r2SCAN meta-GGA gives an O atom (bonded to 2 In and 1 Zn; 3.06 Å from the defect) at interstitial H (charge +1; as a hydroxyl; nearest metals Ga at 2.4 Å, Zn at 2.6 Å, In at 2.7 Å, Ga at 2.8 Å and In at 2.9 Å) in a-In–Ga–Zn–O with cation ratio In:Ga:Zn = 2:2:1 (remark: such values missed their lab check; a learned potential made the glass) a C_Q (e²qQ/h) of ¹⁷O of 3.29 MHz and an EFG asymmetry parameter η of 0.75.
r²SCAN+rVV10 gives the band of the bend of OH bonded to Si (mixed with the motion of the slab's own bonds; Si-O stretch of OH bonded to Si; one mode per cell) at the reacting site after the step O-H* + SiH2I2 → O-SiH2I* + HI on amorphous SiO2 with 4.1 OH per nm² (1.5 nm² cell) (remark: such values missed their lab check in r2SCAN+rVV10; one small patch, and a learned potential made the glass; the product may have lower forms) a harmonic wavenumber of 956 cm-1.
PBEsol at r²SCAN's lattice gives Si on C's site next to interstitial O in 4H-SiC in P63mc (4H polytype, charge +2, C1 symmetry, local vibrational mode: the 2nd highest of 5, mostly of atoms other than the defect's O and Si, in a phonon gap) (remark: its lab check passed, but had no case like this) a harmonic wavenumber of 693 cm-1.
rev-vdW-DF2 predicts that the reaction CCCHCHCHCC* → CCCHCCHCC* + H* on Ru(10-15) (remark: this method missed its lab check) has an activation energy (E$_{a}$) relative to the adsorbed reactant state of 1.20 eV.
ωB97X-D3(BJ) predicts that gaseous FeOBr⁺ (quintet, cation of: bromooxoiron) has a harmonic vibrational wavenumber (mode 1 of 3, in increasing order) of 192 cm-1, a harmonic vibrational wavenumber (mode 2 of 3, in increasing order) of 394 cm-1 and a harmonic vibrational wavenumber (mode 3 of 3, in increasing order) of 997 cm-1.
r²SCAN ΔSCF on HSE06 geometries predicts that an Al atom (bonded to 5 O at 1.74 to 2.09 Å; 5.4 Å into the amorphous Al2O3 from the interface) in a stack of amorphous Al$_{2}$O$_{3}$ on an amorphous InGaZn$_{4}$O$_{7}$ substrate (remark: atoms' shifts narrowly missed their lab check; one small model of the interface; the frozen core made Al's shifts 12% off in test molecules) has a ΔE$_{B}$(Al 2p) referenced to the average line position inside the a-Al$_{2}$O$_{3}$ layer of 0.00 eV.
PBEsol on HSE06 geometries gives Fe on Zr's site in monoclinic ZrO2 in P21/c (charge -1, spin 5/2, about C1 symmetry, nucleus: O with 3 Zr at 2.13 to 2.24 Å and 1 Fe at 2.17 Å, 2.17 Å from the atom with the most spin) a Fermi contact hyperfine coupling a$_{iso}$ of ¹⁷O of -8.12 MHz, a ¹⁷O anisotropic HFCC A$_{aniso}$ (A∥ = A$_{iso}$ + 2A_aniso) of -2.73 MHz, a ¹⁷O C$_{Q}$ of -1.13 MHz and a Voronoi spin population of the atom of 0.098 electrons.
optB88-vdW//rev-vdW-DF2 gives AlH$_{2}$F* on Mo(110) (remark: the same calculation in rev-vdW-DF2 missed its lab check on binding energies; some starts fell apart, so it may be short-lived) a harmonic ΔG$_{ads}$ at 200 °C, 10 Pa of -1.67 eV, a harmonic ΔG$_{ads}$ at 300 °C, 10 Pa of -1.43 eV and a harmonic ΔG$_{ads}$ at 400 °C, 10 Pa of -1.18 eV.
HSE06 hybrid DFT predicts that H_i near the HfO$_{2}$/SiO$_{2}$/Si$_{0.75}$Ge$_{0.25}$(001) interface (Si$_{0.75}$Ge$_{0.25}$ strained to Si) (0.4 Å into the Si0.75Ge0.25 from interface 4, the lower (001) face of Si0.75Ge0.25 against SiO2, bonded to 2 Si at charge +1, bonded to 1 Si at charge -1) (remark: one site in one model) has a net magnetic moment (spin only) in charge state 0 of 1 μB, a length of the shortest bond formed by the H atom, with Si, charge state 0 of 1.482 angstrom, an IAO atomic charge of H for the defect in charge state 0 of -0.14 e and a highest Hirshfeld atomic spin density, on Si, q = 0 of 0.43 μB.
RPBE//rev-vdW-DF2 predicts that Ru(dmbd)(CO) adsorbed on Ru/Si-terminated CsCl-type RuSi(110) (dmbd: 2,3-dimethylbutadiene) (remark: the same calculation in rev-vdW-DF2 missed its lab check) has an E$_{f}$ (vs. Ru(s), CH$_{4}$(g), H$_{2}$O(g), H$_{2}$(g)) of 7.92 eV.
rev-vdW-DF2 gives cyclo[CH$_{2}$CH$_{2}$CH$_{2}$CH$_{2}$CH$_{2}$]* ⟶ cyclo[CH$_{2}$CH$_{2}$CH$_{2}$CH$_{2}$CH]* + H* on NbSi$_{2}$(10$\bar{1}$2) with Si termination (remark: this method missed its lab check) an activation energy (E$_{a}$) relative to the adsorbed reactant state of 1.26 eV and a TS energy vs. gas-phase reactant of 0.83 eV.
ωB97M-V//ωB97X-D3(BJ) gives the gas-phase ion-pair formation e⁻ + SiEtF → SiF⁻ + C2H5⁺ + e⁻ (remark: not checked against measurements) a reaction threshold energy from thermochemistry at 0 K of 10.33 eV.
DFT-LDA gives Ca and Hf co-doped wurtzite AlN (16.7% and 16.7% of cation sites, respectively) ((0001) film at +1% biaxial strain, one quasi-random Al32Ca8Hf8N48 cell) (remark: not checked against measurements) a c-axis longitudinal speed of sound under open-circuit conditions of 7.03 km s⁻¹.
r²SCAN+rVV10 gives the etch step (*Si)2(*SiI)SiI → the surface without it + SiI2(g) (SiI2 leaving, with its neighbour's I; once the site has reacted with 1 I2) on clean Si(100)-p(2×2) with buckled dimers (1.18 nm² cell) (remark: for the first to leave a perfect terrace) a ZPE correction to the reaction energy with products fully separated of -0.12 eV.
LDA on r²SCAN+rVV10 geometries predicts that a polar orthorhombic HfO$_{2}$(001) thin film (space group Pca2_1) with cobalt-terminated CoSi$_{2}$(001) top and bottom electrodes shorted together (8 cation planes thick, fluorite-type CoSi2 strained to fit the film, abrupt single-domain model, polarization counted from cubic fluorite) (remark: the same calculation in r2SCAN+rVV10 missed its lab check; the electrode is strained by up to 5.6%; includes any change in the interface's bonding) has a Δφ$_{Bn}$ on switching P from pointing toward the electrode to pointing away from it of -1.10 eV.
HSE06 on r²SCAN geometries gives an O atom (bonded to 2 In and 2 Zn; 3.08 Å from the defect) at interstitial H (charge +1; as a hydroxyl; nearest metals Zn at 2.2 Å, Zn at 2.5 Å, In at 2.6 Å, In at 2.7 Å and Ga at 2.9 Å) in a-In–Ga–Zn–O with cation ratio In:Ga:Zn = 5:1:6 (remark: such values missed their lab check; a learned potential made the glass) a C_Q (e²qQ/h) of ¹⁷O of 3.69 MHz.